First-principles data

Task: estimate the r2SCAN result for Ga8Cu2Ni (C2/m).
Answer: unscreened Drude plasma frequency ħω_p 7.19 eV, unscreened plasma energy (minimum over polarisation directions) 6.36 eV, lowest bulk plasmon energy 14.31 eV, plasmonic quality factor −ε_1/ε_2 at 633 nm 0.91, total solar absorptance of an opaque surface 21 % and luminous transmittance T_lum for a 10 nm thin film 14 %

Task: estimate the r2SCAN result for Al2Ag3Sc (P63/mmc).
Answer: unscreened Drude plasma frequency ħω_p 4.51 eV, unscreened plasma energy (minimum over polarisation directions) 4.14 eV, lowest bulk plasmon energy 11.75 eV, plasmonic quality factor −ε_1/ε_2 at 633 nm 0.24, total solar absorptance of an opaque surface 37 % and luminous transmittance T_lum for a 10 nm thin film 32 %

Q: What does r2SCAN give for MoZrP (P-62m)?
A: The unscreened Drude plasma frequency ħω_p is 2.41 eV, the unscreened plasma energy (minimum over polarisation directions) is 2.02 eV, the lowest bulk plasmon energy is 21.10 eV, the total solar absorptance of an opaque surface is 48 %, the luminous transmittance T_lum for a 10 nm thin film is 15 % and the spectral width of the hyperbolic regime is 0.00 eV.

Task: estimate the r2SCAN+rVV10 result for AgHf4Te8 (F-43m).
Answer: unscreened Drude plasma frequency ħω_p 2.11 eV, lowest bulk plasmon energy 0.58 eV, transparency window width above the plasmon energy 0.00 eV, total solar absorptance of an opaque surface 64 %, luminous transmittance T_lum for a 10 nm thin film 40 % and average interband ε₂ between 800 and 2500 nm 4.9

Task: estimate the r2SCAN result for Au6Cu5Pd (Immm).
Answer: unscreened Drude plasma frequency ħω_p 7.40 eV, unscreened plasma energy (minimum over polarisation directions) 7.16 eV, plasmonic quality factor −ε_1/ε_2 at 633 nm 0.88, total solar absorptance of an opaque surface 26 %, luminous transmittance T_lum for a 10 nm thin film 37 % and spectral width of the hyperbolic regime 0.00 eV

Task: estimate the r2SCAN result for Ag2SrGe2 (I4/mmm).
Answer: unscreened Drude plasma frequency ħω_p 5.35 eV, unscreened plasma energy (minimum over polarisation directions) 4.86 eV, lowest bulk plasmon energy 12.89 eV, total solar absorptance of an opaque surface 47 %, luminous transmittance T_lum for a 10 nm thin film 44 % and spectral width of the hyperbolic regime 0.00 eV

Q: What does r2SCAN give for Ga4Ir3Ca (P4/mmm)?
A: The unscreened Drude plasma frequency ħω_p is 4.64 eV, the unscreened plasma energy (minimum over polarisation directions) is 4.24 eV, the lowest bulk plasmon energy is 14.82 eV, the plasmonic quality factor −ε_1/ε_2 at 633 nm is 0.26, the total solar absorptance of an opaque surface is 37 % and the luminous transmittance T_lum for a 10 nm thin film is 25 %.

Q: What does r2SCAN give for Fe4HfSb (F-43m)?
A: The unscreened Drude plasma frequency ħω_p is 1.56 eV, the lowest bulk plasmon energy is 18.46 eV, the total solar absorptance of an opaque surface is 41 %, the luminous transmittance T_lum for a 10 nm thin film is 15 % and the average interband ε₂ between 800 and 2500 nm is 43.